Computed values

compound; symmetry; method; result
tetragonal Ti4NiSb2; I4/mcm; r²SCAN; calculated band gap including spin-orbit coupling 0.00 eV
hexagonal Sr3PtIn3Ge2; P-62m; r²SCAN; "absorption cross section per unit volume of a small sphere in water from 400 to 700 nm 16 μm²/μm³; absorption cross section per unit volume of a small sphere in water from 700 to 1350 nm 3.8 μm²/μm³"
rhombohedral Sr3InAlO6; R-3c; r²SCAN; "number of electrons in occupied 5s states per In atom 0.6; normalized first moment of the occupied In 5s projected density of states about the VBM -4.62 eV; number of electrons in occupied 5p states per In atom 0.8; normalized first moment of the occupied In 5p projected density of states about the VBM -2.51 eV; number of electrons in occupied 3p states per Al atom 0.6; normalized first moment of the occupied Al 3p projected density of states about the VBM -2.79 eV"
cubic MgZrNiRh; F-43m; r²SCAN; "elastic shear modulus 27.9 GPa; E 78.6 GPa; Poisson ratio 0.41; ρ 7.34 g/cm³; hydrostatic bulk modulus 144 GPa; A_U 12"
orthorhombic Ni14CuAs; Amm2; r²SCAN; "average partial charge on nickel by Bader partitioning 0.01 e; average partial charge on copper by Bader partitioning 0.09 e; average partial charge on arsenic by Bader partitioning -0.19 e"
tetragonal PtAuIn4; P4/mmm; r²SCAN; "energy width ΔE of the hyperbolic window 0.00 eV; average interband dielectric loss factor ε″ over the 800–2500 nm band 21"
monoclinic Cd5ZnBr12; C2/m; r²SCAN + SOC; "VB spin splitting 0.00 meV; coefficient α of the SOC-induced valence-band spin splitting 0.00 eV Å; conduction-electron spin splitting 0.00 meV; conduction-band spin-splitting coefficient α 0.00 eV Å"
LaPtCuGe2; P4/nmm; r²SCAN; "number of electrons in occupied 3d states per Cu atom 9.7; E_F-referenced center of mass of the occupied Cu 3d partial DOS -3.21 eV; number of electrons in occupied 4s states per Ge atom 1.4; E_F-referenced center of mass of the occupied Ge 4s partial DOS -8.85 eV; number of electrons in occupied 4p states per Ge atom 2.9; E_F-referenced center of mass of the occupied Ge 4p partial DOS -3.31 eV"